First-principles data

Crystal  Symmetry  Case  Theory  Remark  Result
AsDyOZn  R-3m  -  r2SCANh  4f moments left out  total magnetic moment per atom 0.00 Bohr magnetons per atom
CdO6Sb2  P321  -  r2SCAN+rVV10  -  G 65 GPa; Young modulus 172 GPa
Zn2P2Se6  C2/m  -  the study of doping limits (r2SCAN+rVV10, against HSE06's band edges)  -  n-type doping limit below the CBM 1.14 eV; p-type doping limit above the VBM 0.00 eV
(10-14)-oriented GaSc2Te surface  P63/mmc  -  r²SCAN  -  vacuum work function 3.82 eV
CuIn3Se5  P1  -  an optimally tuned hybrid (PBE-based)  -  optimally tuned short-range exact-exchange fraction 29.5 %; spread of the Wannier function used for tuning 2.64 Å²
(1 1 0)-oriented B3Co2NiTaW2 surface  P21/c  without spin polarization  r²SCAN  -  vacuum work function 4.55 eV
AlAs2Ca3NaSe2  P2/m  -  r2SCAN+rVV10  -  volume 24.3 A^3/atom
O12Ru2Sr7  Pbam  face: (2 0 3)  PBEsol, with faces that a learned potential relaxed and DFT didn't  -  5 nm particle formation energy from slabs optimized with a machine learning potential rather than DFT -2.174 eV atom⁻¹
Ge2Mn5Si  Cmcm  -  r²SCAN  -  theoretical band gap E_g 0.00 eV
BaHfN2  P4/nmm  (001) surface  GGA-PBEsol  -  E_surf 0.58 J/m^2
AsCaCr4LiMg4O24Si5  C2  -  r2SCAN+U  -  total magnetic moment per atom 0.00 Bohr magnetons per atom
Mg3Te4Zn  Pmn21  Sb at the Te position  the study of a defect (r2SCAN, against HSE06's band edges)  -  defect formation energy at mid-gap under the most favorable growth conditions 0.86 eV
BiS3Sc  R3c  -  r²SCAN  -  volume 24.0 A^3/atom
Fe3Ga2  I4/mmm  (110) surface, slab: large  RPBE  -  O adsorption energy (RPBE) 0.14 eV
Ag5CuO8V2  P1  -  r²SCAN  -  E_f -1.29 eV atom⁻¹
S6SbSc3  C2/m  -  r2SCAN+rVV10  -  E_f -1.69 eV atom⁻¹
Ge3ThY3  R3c  compare: mixture  GGA-PBEsol  -  DFT energy gap at the PBEsol level 0.00 eV
BrClP2Zn4  I-42m  -  r2SCAN+rVV10  -  volume 22.1 A^3/atom
TiOF2·2H2O  P21  -  HSE  -  theoretical min. direct gap 4.76 eV
Mg6HfO8  Fm-3m  -  r²SCAN  -  volume 10.5 A^3/atom
Cu4F2K2Ni  P4/nmm  -  r²SCAN  -  volume 15.2 A^3/atom
C2Si  P41212  -  HSE  -  theoretical min. direct gap 3.23 eV; density ρ 3.16 g/cc; decomposition energy (negative if stable) 409 meV atom⁻¹
V36Au12C25  P31m  -  r²SCAN  -  E_f -0.51 eV atom⁻¹
Al3CuY2  P63/mmc  -  r²SCAN  -  density ρ 4.64 g/cc; decomposition energy (negative if stable) 33 meV atom⁻¹; E_coh 4.32 eV atom⁻¹; Fermi-level density of states 0.50 per eV per atom